Calculated properties

ScIrRh6 (Fm-3m) by BLYP -> DOS near E_F (about ±0.4 eV) 0.926 states/eV per atom
PdNiCuIn2 (P3m1), Ag at the Pd position (next to 4 Cu, 4 In and 3 Ni), 16.7% Ag doping by r2SCAN+rVV10 -> DOS near E_F (about ±0.4 eV) 0.456 states/eV per atom
La2Rh3PtP4 (C222) by r2SCAN meta-GGA -> DOS near E_F (about ±0.4 eV) 0.503 states/eV per atom
Zr2PtPdCu2In2 (P-4m2), neutral In vacancy, 32-atom supercell by HSE06 hybrid DFT -> DOS near E_F (about ±0.4 eV) 0.431 states/eV per atom
NbVGe2Sb2 (P4mm), neutral Sb-on-vanadium antisite defect, 24-atom supercell by GGA-PBEsol -> DOS near E_F (about ±0.4 eV) 0.461 states/eV per atom
VMo (Pm-3m), Hf at the vanadium position, 1 out of 16 by HSE06 hybrid DFT -> DOS near E_F (about ±0.4 eV) 0.692 states/eV per atom
Fe11Si5 (Pm-3m) by r2SCAN meta-GGA -> DOS near E_F (about ±0.4 eV) 0.721 states/eV per atom, electron spin polarization in an energy window around E_F -11.96 %, max. atomic spin moment m_s 2.788 Bohr magnetons
K2AuBr4 (P4/mmm), neutral Br-on-Au antisite defect, 28-atom supercell by OFR2 -> DOS near E_F (about ±0.4 eV) 0.328 states/eV per atom
Ba2Al (I4/mmm) by r2SCAN meta-GGA -> DOS near E_F (about ±0.4 eV) 0.840 states/eV per atom
TiRu2NiAl2 (P4mm) by DFT-LDA -> DOS near E_F (about ±0.4 eV) 0.417 states/eV per atom
LaRhAl4Si2 (P4/mmm), neutral interstitial C atom, 32-atom supercell by GGA-PBEsol -> DOS near E_F (about ±0.4 eV) 0.299 states/eV per atom
Zr2AuC (P63/mmc) by HSE06 hybrid DFT -> DOS near E_F (about ±0.4 eV) 0.595 states/eV per atom
Hf2Nb2S5Te3 (Pm) by MGGAC -> DOS near E_F (about ±0.4 eV) 0.474 states/eV per atom
ScRh2NiB (P4/mmm), neutral Rh vacancy, 30-atom supercell by GGA-PBEsol -> DOS near E_F (about ±0.4 eV) 0.262 states/eV per atom
Mg14GaSn (Amm2) by mBEEF -> DOS near E_F (about ±0.4 eV) 0.356 states/eV per atom
Mg4YAu5 (P4/mmm), Zn at the Au position (site 1 of 3), 1 out of 20 by SOGGA11 -> DOS near E_F (about ±0.4 eV) 0.366 states/eV per atom
Ti3VSi8 (C2) by HISS -> DOS near E_F (about ±0.4 eV) 0.215 states/eV per atom
YZrHCl (R3m), Bi at the Y position, 1 out of 7 by r2SCAN meta-GGA -> DOS near E_F (about ±0.4 eV) 0.520 states/eV per atom
Zr3PdZn8 (Cm), neutral Zr vacancy (next to 3 Pd, 12 Zn and 1 Zr), 36-atom supercell by r2SCAN meta-GGA -> DOS near E_F (about ±0.4 eV) 0.574 states/eV per atom
ZrCu4Al (F-43m), Cd substituting for Al, 12.5% Cd by r2SCAN meta-GGA -> DOS near E_F (about ±0.4 eV) 0.493 states/eV per atom
Sr3Cu2Zn2As4 (P-3m1), Ni at the Cu position, 1 out of 6 by r2SCAN meta-GGA -> DOS near E_F (about ±0.4 eV) 0.107 states/eV per atom
rhombohedral perovskite LaCuO3, As at the Cu position, 12.5% As doping by GGA-PBEsol -> DOS near E_F (about ±0.4 eV) 0.280 states/eV per atom
HfBi3 (Cmcm) by OFR2 -> DOS near E_F (about ±0.4 eV) 0.556 states/eV per atom
NbV2C2 (R-3m) by GGA-PBEsol -> DOS near E_F (about ±0.4 eV) 0.538 states/eV per atom
Re3SnS4Te4 (R3m), neutral S vacancy (next to 2 Re), 24-atom supercell by r2SCAN meta-GGA -> DOS near E_F (about ±0.4 eV) 0.407 states/eV per atom
Ni7Al3 (C2/m), neutral Al-on-Ni antisite defect (site 2 of 4), 30-atom supercell by r2SCAN meta-GGA -> DOS near E_F (about ±0.4 eV) 0.623 states/eV per atom
SnSeTe (Pnma) by GGA-PBEsol -> DOS near E_F (about ±0.4 eV) 0.294 states/eV per atom
Co2Ni3Cu (P-3m1) by r2SCAN meta-GGA -> DOS near E_F (about ±0.4 eV) 0.950 states/eV per atom, electron spin polarization in an energy window around E_F -69.18 %, max. atomic spin moment m_s 1.988 Bohr magnetons
α-TiAu, Ag at the Au position, 6.25% Ag doping by GGA-PBEsol -> DOS near E_F (about ±0.4 eV) 0.590 states/eV per atom
MgCr4S8 (R-3m) by HISS -> DOS near E_F (about ±0.4 eV) 0.080 states/eV per atom, electron spin polarization in an energy window around E_F 73.34 %, max. atomic spin moment m_s 3.000 Bohr magnetons
Y2Pt3Cu (P63/mmc), Ta at the Y position, 1 out of 12 by HSEsol -> DOS near E_F (about ±0.4 eV) 0.363 states/eV per atom
Pt3Ag5 (R-3m), neutral interstitial H atom, 32-atom supercell by DFT-LDA -> DOS near E_F (about ±0.4 eV) 0.408 states/eV per atom